Computed values

Formula & Space group & System & Theory & Remark & Result \\
\hline
monoclinic (P21/c) HfO2 with Ca on 3.12% of the cation sites and Mo on 3.12% of the cation sites & - & stress-free, one quasi-random Hf30CaMoO64 cell & r2SCAN & not checked against measurements & smallest of the three pseudocubic lattice parameters 5.118 angstrom; intermediate pseudo-cubic cell parameter 5.186 angstrom; longest pseudocubic axis 5.296 angstrom \\
an O vacancy near the interface of amorphous Al2O3 on monolayer MoS2 & - & 4.8 Å into the amorphous Al2O3 from interface 2, at a site bonded to 3 Al & HISS & one site in one model; a lower structure may be missing; the same calculation in HSE06 missed its lab check & defect effective U parameter centered on charge state +1 0.11 eV \\
clean GaN(000-1)-(2×2) with Ga adatoms & - & reaction B(C2H5)3(g) → B(C2H5)2* + C2H5* (dissociative adsorption; B(C2H5)2 goes to the N rest atom and C2H5 to the Ga adatom) at an adatom and the nearest rest atom (bare Ga and bare N), 1.05 nm² slab cell & transition-state theory on HSE06-D3(BJ)//r2SCAN+rVV10 & r2SCAN+rVV10 missed its lab check on barriers & log k (base 10, s⁻¹) referenced to the adsorbed state, T = 700 °C 11.7; log k (base 10, s⁻¹) referenced to the adsorbed state, T = 900 °C 12.0; log k (base 10, s⁻¹) referenced to the adsorbed state, T = 1100 °C 12.2 \\
Al3Ir & P6_3/mmc, #194 & unsupported (10-10) film with a thickness of 1.2 nm, made, thickness 10 atomic layers, two Al-terminated surfaces, T = 300 K, I ∥ [1-210], resolved by atomic-sphere weights & r2SCAN & partly reconstructed from the ideal cut & ballistic conductance projected onto layer 1 from the top (Al), normalised to the total 7.8 %; G_layer/G_total (ballistic, layer 2 from the top, Al/Ir) 15.7 %; G_layer/G_total (ballistic, layer 3 from the top, Al/Ir) 14.4 %; ballistic conductance projected onto layer 4 from the top (Al), normalised to the total 2.4 %; G_layer/G_total (ballistic, layer 5 from the top, Al/Ir) 9.7 %; G_layer/G_total (ballistic, layer 6 from the top, Al/Ir) 9.7 % \\
antipolar orthorhombic Pbca HfO2 with a scandium cation fraction of 12.5% and a compensating oxygen-vacancy concentration of 3.12% of O sites & - & in-plane cell vectors of the polar phase's (001) plane scaled by 0% biaxial strain, own orientation of lowest energy, one special quasi-random Hf28Sc4O62 cell & PBEsol & not checked against measurements & relative energy with respect to the ferroelectric Pca2_1 film -5.3 meV per formula unit \\
gaseous Si(NMe2)3(OMe) & - & name: tris(dimethylamino)(methoxy)silane & G0W0@ωB97X-D3(BJ)//ωB97X-D3(BJ) & - & binding energy of occupied level 1, counted from the highest, with levels of like energy grouped 8.2 eV; binding energy of occupied level 2, counted from the highest, with levels of like energy grouped 8.6 eV; binding energy of occupied level 3, counted from the highest, with levels of like energy grouped 8.8 eV; binding energy of occupied level 4, counted from the highest, with levels of like energy grouped 10.6 eV; binding energy of occupied level 5, counted from the highest, with levels of like energy grouped 11.4 eV; binding energy of occupied level 6, counted from the highest, with levels of like energy grouped 12.2 eV \\
antipolar orthorhombic Pbca ZrO2 with a lanthanum cation fraction of 6.25% and a compensating oxygen-vacancy concentration of 1.56% of O sites & - & in-plane cell vectors of the polar phase's (111) plane scaled by -2% biaxial strain, own orientation of lowest energy, one special quasi-random Zr30La2O63 cell & LDA & not checked against measurements & smallest of the three pseudocubic lattice parameters 4.979 angstrom; intermediate pseudo-cubic cell parameter 5.033 angstrom; longest pseudocubic axis 5.199 angstrom \\
the reaction NO* → N* + O* on Al-terminated D023-ZrAl3(110) & - & - & harmonic transition-state theory on r2SCAN+rVV10//rev-vdW-DF2 & the same calculation in rev-vdW-DF2 missed its lab check on barriers & log10 of the rate constant of the forward reaction in s⁻¹ at 200 °C 11.2; log10 of the rate constant of the forward reaction in s⁻¹ at 300 °C 11.6; log10 of the rate constant of the forward reaction in s⁻¹ at 400 °C 11.8; lg(k_rev/s⁻¹) at 300 °C, site-normalised, unit coverages -21.2 \\
clean NiAl(110) surface & - & ordered monolayer of the thiol C6H5F9S (R-SH → RS* + ½ H2, R = 1H,1H,2H,2H-perfluorohexyl), coverage 2.47 molecules nm⁻², 2 per surface cell & rev-vdW-DF2 & this kind of calculation missed its lab check; such tilts were far too large & average inclination of the tails to the substrate normal 62 degrees \\
Si2N2O & - & recoiling N atom, sinoite structure, axes c < b < a, bonded to 3 Si, 200-atom cell at 0 K, kicked along [0.24 -0.08 -1], 35° from pointing at a bonded neighbour, on a line that passes 1.0 Å from the Si atom 1.4 Å ahead, one trajectory after a recoil of 20.6 eV & r2SCAN molecular dynamics & - & displacement of the primary knock-on atom from its lattice site at 26.07 fs 2.20 angstrom; displacement of the primary knock-on atom from its lattice site at 40.03 fs 2.66 angstrom; displacement of the primary knock-on atom from its lattice site at 60.18 fs 2.72 angstrom; displacement of the primary knock-on atom from its lattice site at 88.25 fs 2.62 angstrom; displacement of the primary knock-on atom from its lattice site at 130.13 fs 2.53 angstrom; displacement of the primary knock-on atom from its lattice site at 194.57 fs 2.40 angstrom \\
indium zinc oxide (amorphous, 5 In per 1 Zn) & - & O atom (neighbours In at 2.11 Å (which has 5 O), In at 2.12 Å (6 O), In at 2.13 Å (4 O); 2.41 Å from the defect) at an O vacancy (charge +2; the missing O was bonded to 4 In; nearest metals In at 2.4 Å, In at 2.4 Å, In at 2.6 Å, In at 2.7 Å and In at 3.6 Å), broadening width 1 eV, energies corrected to reproduce the experimental peak in ZnO & r2SCAN with half a core hole & such values missed their lab check; a learned potential made the glass & photon energy at which the O K-edge absorption cross section first reaches 0.25 Mb 530.94 eV; intensity-weighted mean energy of the O K-edge absorption (528–548 eV) 538.24 eV; O K-edge NEXAFS peak position (1st of 4) 533.5 eV; O K-edge XAS peak position (peak 2 of 4) 536.6 eV; hν at O K-edge XAS peak 3 of 4 540.6 eV; O K-edge XAS peak position (4th of 4 peaks) 546.1 eV \\
first transition state in the aqueous cleavage of the Si-Si bond of Si(OH)F-Si on an edge of a ten-atom cage cut from silicon and capped with H, as on a (100) face (a cluster model of silicon) by water (helped by H3PO4) & - & 3 further explicit waters, etchant at 1 mol/L, associative path; at this point: Si-O forms and H transfer & ωB97M-V/SMD//B3LYP-D4 & - & WBI(Si–Si_leaving) 0.91; intrinsic atomic orbital (IAO) charge on the Si center 1.14 e; intrinsic atomic orbital (IAO) charge of the departing silicon -0.02 e; Si-O WBO (bond being formed) 0.38 \\
gas-phase ligand-exchange TS for AlH(CH3)2 + GeH4 → AlH2(CH3) + GeH3CH3 & - & reaction path with spin multiplicity 1 & ωB97X-D3(BJ) & - & Ge···C separation in the nascent bond 2.35 angstrom; Mayer bond order of the forming Ge-C bond 0.47 \\
ScAl & Pm-3m, #221 & unsupported (110) film with a thickness of 2.39 nm, made, thickness of 10 atomic planes & RPBE on rescaled r2SCAN geometries & not checked against measurements & formation energy per atom relative to the parent bulk crystal at 0 K 0.119 eV/atom; excess energy normalized by the nominal surface area at 0 K 1.16 J m-2 \\
a single Zn adatom at a B step (with a triangular microfacet) of Cu(111) & - & - & transition-state theory on PBEsol with r2SCAN+rVV10's prefactor & the same calculation in r2SCAN+rVV10 missed its lab check on barriers; the prefactor is assumed, and may be tenfold off & rate constant k(25 °C) per path for descent of the step by the exchange mechanism 3.6e+08 s⁻¹; rate constant k(100 °C) per path for descent of the step by the exchange mechanism 1.9e+09 s⁻¹; rate constant k(250 °C) per path for descent of the step by the exchange mechanism 1.3e+10 s⁻¹; rate constant k(400 °C) per path for descent of the step by the exchange mechanism 3.8e+10 s⁻¹ \\
alpha-Al2O3 & R-3c & C on O's site next to F on O's site, charge +1, spin 1, about C1 symmetry, nucleus: F with 2 Al at 1.87 to 1.97 Å, part of the defect, 2.74 Å from the atom with the most spin & r2SCAN on HSE06 geometries & the ground state is unsure; in a test radical the isotropic part was over 25% off the all-electron value & a_iso(¹⁹F) -0.93 MHz; anisotropic ¹⁹F hyperfine constant b (A∥ = a + 2b) 5.31 MHz \\
amorphous In-Ga-Zn oxide (In:Ga:Zn = 10:1:1) & - & In atom (with a share of the trapped electrons; neighbours O at 2.17, 2.21, 2.34, 2.51 and 2.58 Å; nearest metal In at 3.06 Å; 2.91 Å from the defect) at interstitial H (charge -1; as a hydroxyl; nearest metals In at 2.3 Å, Zn at 2.4 Å, In at 2.5 Å, In at 2.7 Å and In at 2.9 Å) & LAK on r2SCAN geometries & such values missed their lab check, which had only other elements; a learned potential made the glass; it may ionize in a larger cell; metals trap two of the electrons, and in HSE06 such forms are almost never as stable as charge +1; includes a lasting rearrangement of the glass; the sign means little, as η is near 1 & ¹¹⁵In C_Q -313 MHz; asymmetry η_Q of the quadrupole coupling tensor 0.90 \\
gaseous HfCl3(NiPr2) & - & name: trichloro(diisopropylamido)hafnium & binary-encounter-Bethe (BEB) theory on G0W0 levels//ωB97X-D3(BJ) & not checked against measurements & Maxwellian-averaged ionization rate coefficient at an electron temperature of 2 eV 6.3e-16 m³/s; Maxwellian-averaged ionization rate coefficient at an electron temperature of 3 eV 5.9e-15 m³/s; Maxwellian-averaged ionization rate coefficient at an electron temperature of 5 eV 4.2e-14 m³/s; Maxwellian-averaged ionization rate coefficient at an electron temperature of 10 eV 2.3e-13 m³/s \\
m-HfO2(-111) fluorinated to 18.3 F per nm² & - & top Hf atom (originally bonded to 6 F; already out on the surface, 6.3 Å from its lattice site) carrying 1 CH3COO (the surface has 1 F fewer), rebuilt surface geometry, in-plane cell area 1.31 nm² & r2SCAN+rVV10 & the surface has many rebuilt forms, and lower ones may exist; the surface is metastable, as it has a lower form & QTAIM charge of the Hf atom 2.86 e; total Bader charge on the ligands -0.64 e; displacement of the Hf atom away from the surface -0.36 angstrom; shortest surface bond of the Hf atom 2.11 angstrom; CN of Hf to the surface (remaining bonds, excluding ligands) 3 \\
Ti at the Σ5 (210)[001] symmetric tilt grain boundary in bcc W & - & one solute atom per 0.90 nm² & RPBE & the same calculation in r2SCAN missed its lab check & minimum segregation energy over all sites, relative to a substitutional site in bulk W (negative if bound) -0.06 eV \\
reactant complex of the gas-phase ligand exchange MoO2(acac)2 + SiH2I2 → MoO2(acac)I + SiH2IOC(CH3)(CHC(CH3)(O)) & - & singlet; acac: acetylacetonate & PBE0-D3(BJ)//ωB97X-D3(BJ) & not checked against measurements & enthalpy relative to the separated reactants at 298 K -29.4 kJ/mol \\
Ru(C2H5)Cp(CO)2 adsorbed on Ru(10-15) precovered with 11.8 H per nm² & - & simulation cell of 1.69 nm² in the surface plane & rev-vdW-DF2 & this method missed its lab check on clean surfaces & energy of adsorption (negative = exothermic) -2.05 eV \\
Ge(001) 2×1 surface without co-adsorbates & - & reaction SiH2CH3* → SiH2* + CH3* (decomposition of an adsorbed fragment; the group's CH3 moves to a surface Ge atom that is two bonds from its site, and its Si atom bonds to a surface Ge atom that is two bonds from its site) at the two atoms of one dimer (Ge-SiH2CH3 and Ge-H), 2.56 nm² slab cell & r2SCAN+rVV10 & not checked against measurements; a state with two lone dangling bonds may have a lower, spin-polarized form; the reference surface relaxed to a lower form & net energy change on reaction, ΔE 0.28 eV \\
near-interface Ga vacancy, SiO2 on the polar faces of GaN & - & 6.0 Å into the GaN from interface 1 (Ga-face (0001) GaN against SiO2), site bonded to 4 N & HISS & one site in one model; the defect moves or rebonds away from this site; not converged with the cell's size; an unsure charge correction; the same calculation in HSE06 missed its lab check & (+4/+3) charge transition level above the VBM of GaN 0.62 eV; (+3/0) charge transition level above the VBM of GaN 1.34 eV \\